First-principles data

compound; system; theory; remark; result
amorphous Al2O3 on amorphous InGaZnO4; "In atom (bonded to 4 O at 2.02 to 2.14 Å; 3.1 Å from the defect's centre; 0.7 Å into the amorphous InGaZnO4 from the interface) at an O vacancy with added N (charge +3; spin moment 2 μB; 2.7 Å into the amorphous InGaZnO4 from the interface) in a stack"; HSE; "one small model of the interface; includes a wider rearrangement of the stack; atoms move off their sites"; intrinsic-atomic-orbital (IAO) charge of In (ground state) 1.28 e
low-density amorphous InGaZnO4 (5.53 g/cm³); O atom (bonded to 1 In and 2 Ga at 1.84 to 2.18 Å), pristine, quenched model 8; r²SCAN; "such values missed their lab check; a learned potential made the glass"; "quadrupole coupling C_Q of ¹⁷O 6.13 MHz; field-gradient asymmetry η 0.05"
bare ruthenium(0001); "reaction Ru(EtCp)2 → C14H17Ru* + H* (by C-H scission; Ru(EtCp)2 = bis(ethylcyclopentadienyl)ruthenium) at a full inhibitor layer of 1,2,4-triazole (bound by triazole → C2H3N3*; 3.8 per nm²), 10 Pa gas pressure, 1.57 nm² cell"; transition-state theory on r2SCAN+rVV10; "not checked against measurements; an unconfirmed saddle; the inhibitors move aside, over an unknown barrier; with estimated vibrations"; "Arrhenius activation energy of the reaction from the adsorbed state (250 °C) 0.67 eV; log10 of the prefactor of the reaction from the adsorbed state in s⁻¹ (250 °C) 12.8; log10 of the rate constant of the reaction from the adsorbed state in s⁻¹ (250 °C) 6.4; log10 of the reverse rate constant in s⁻¹ (250 °C) 8.5; log10 of the reaction probability per collision (250 °C) -4.4"
bare Mo(110); "reaction MoO2Cl2 → MoO2Cl* + Cl* at a full inhibitor layer of trimethoxy(phenyl)silane (bound by SiPh(OMe)3 → SiC9H13O3* + ½ H2; 1.3 per nm²), 1.54 nm² cell"; optB88-vdW//r2SCAN+rVV10; "not checked against measurements; an unconfirmed saddle"; "transition-state energy (relative to the separated reactants) -4.12 eV; activation barrier (from the adsorbed state) 0.22 eV"